Relaxed structures from a DFT study of Sc on Al's site next to Si on Al's site in AlN (P63mc)

They can include metastable forms, forms that only their symmetry keeps from distorting, and reference structures, such as a clean host or a free molecule. Many lattices were held, and may come from another functional. Learned potentials proposed many of the starting structures, and made any amorphous part.

A supercell with the defect (78 Al, 80 N, 1 Sc and 1 Si atoms, net moment 1 μB), relaxed in HSE06:
160
Lattice="-12.4285 0 0 6.2142 -5.3817 9.9579 -1.5536 13.4542 0" pbc="T T T"
Al -9.33 1.804 0.001
Al -6.193 1.795 0.001
Al -7.759 4.497 0.002
Al -1.561 4.489 0.002
Al -9.329 7.178 0.003
Al -3.109 7.174 0.003
Al -10.942 9.909 0.022
Al -7.795 9.86 0.004
Al -4.654 9.867 0
Al -1.504 9.877 0.008
Al -6.206 12.582 0.014
N -7.762 -0.901 1.776
N -4.662 -0.891 1.905
N -1.558 -0.898 1.901
N -9.317 1.793 1.896
N -6.212 1.787 1.893
N -3.106 1.795 1.899
N -0.003 1.801 1.905
N -10.874 4.478 1.899
N -7.762 4.485 1.903
N -4.662 4.482 1.899
N -1.555 4.484 1.901
N -9.316 7.165 1.906
N -6.214 7.178 1.901
N -3.112 7.167 1.908
N 0.003 7.173 1.896
N -10.858 9.852 1.932
N -7.765 9.869 1.9
N -4.665 9.868 1.904
N -1.561 9.856 1.925
N -10.882 -0.879 2.055
Al -10.881 0.918 2.522
Al -7.77 0.905 2.472
Al -4.652 0.901 2.494
Al -1.55 0.897 2.491
Al -9.319 3.591 2.486
Al -6.212 3.586 2.485
Al -3.105 3.589 2.49
Al -0.003 3.592 2.494
Al -10.876 6.274 2.485
Al -7.762 6.278 2.493
Al -4.665 6.276 2.49
Al -1.55 6.278 2.482
Al -9.315 8.958 2.491
Al -6.211 8.968 2.493
Al -3.111 8.967 2.484
Al 0 8.97 2.493
Al -10.891 11.639 2.5
Al -1.564 11.647 2.523
Al -7.755 11.653 2.479
Al -4.658 11.659 2.494
N -9.298 -1.793 4.393
N -6.221 -1.786 4.369
N -3.11 -1.793 4.393
N -0.013 -1.8 4.42
N -7.77 0.882 4.364
N -4.656 0.896 4.388
N -1.553 0.899 4.395
N 1.553 0.921 4.418
N -9.321 3.585 4.381
N -6.213 3.577 4.379
N -3.104 3.588 4.389
N -0.003 3.594 4.399
N -7.762 6.279 4.398
N -4.666 6.277 4.396
N -1.547 6.275 4.382
N 1.551 6.274 4.384
N -9.314 8.968 4.386
N -6.213 8.967 4.401
N -3.109 8.972 4.385
N 0.001 8.969 4.399
Al -3.098 7.178 4.943
Al -7.764 -0.897 4.995
Al -4.661 -0.897 4.977
Al -1.558 -0.893 4.99
Al 1.556 -0.892 4.956
Al -9.317 1.798 4.985
Al -6.214 1.783 4.967
Al -3.105 1.796 4.984
Al -0.004 1.802 4.992
Al -7.767 4.475 4.966
Al -4.662 4.476 4.971
Al -1.556 4.487 4.985
Al 1.557 4.482 4.982
Al -9.327 7.176 4.964
Al -6.214 7.174 5.002
Al 0.003 7.174 4.975
Al -7.771 9.868 4.972
Al -4.655 9.866 4.977
Al -1.556 9.861 4.983
Al 1.561 9.863 4.975
N -9.344 7.186 6.849
N -3.079 7.187 6.829
N -6.22 -3.581 6.864
N -3.088 -3.59 6.878
N 0 -3.591 6.893
N 3.107 -3.584 6.876
N -7.766 -0.896 6.883
N -4.659 -0.906 6.877
N -1.555 -0.89 6.887
N 1.555 -0.896 6.87
N -6.214 1.774 6.858
N -3.109 1.796 6.884
N -0.004 1.801 6.89
N 3.113 1.793 6.882
N -7.768 4.464 6.851
N -4.661 4.478 6.865
N -1.56 4.493 6.898
N 1.558 4.483 6.885
N -6.207 7.165 6.933
N -0.002 7.175 6.881
Al -6.217 3.57 7.448
Al -7.817 6.255 7.431
Al -4.6 6.272 7.415
Al -1.554 6.291 7.449
Al -3.1 8.955 7.442
Al -6.215 -1.793 7.476
Al -3.102 -1.794 7.472
Al 0.002 -1.788 7.459
Al 3.105 -1.79 7.464
Al -7.766 0.897 7.476
Al -4.661 0.891 7.467
Al -1.556 0.903 7.477
Al 1.555 0.899 7.464
Al -3.119 3.587 7.491
Al 0 3.594 7.475
Al 3.115 3.586 7.488
Al 1.551 6.278 7.467
Al -6.215 8.999 7.468
Al 0.008 8.972 7.463
Al 3.108 8.97 7.462
N -4.659 -4.35 9.328
N -6.211 3.528 9.324
N 4.454 6.209 9.277
N -4.355 6.282 9.29
N -1.532 -4.582 9.395
N 1.56 -4.477 9.367
N 4.655 -4.477 9.367
N -6.226 -1.773 9.37
N -3.078 -1.791 9.372
N -0.004 -1.804 9.366
N 3.101 -1.788 9.366
N -4.652 0.879 9.367
N -1.552 0.905 9.375
N 1.546 0.898 9.368
N 4.653 0.89 9.373
N -3.131 3.59 9.389
N -0.014 3.607 9.374
N 3.11 3.575 9.386
N -1.585 6.343 9.399
N 1.499 6.279 9.366
Al -6.211 1.773 9.949
Sc -6.228 7.058 9.925
Si -3.048 7.173 9.94
Al 3.049 7.175 9.95
Al -6.218 -3.563 9.956
Al 3.113 -3.576 9.956
Al -4.655 -0.908 9.955
Al 1.551 -0.894 9.955
Al -0.002 1.804 9.956
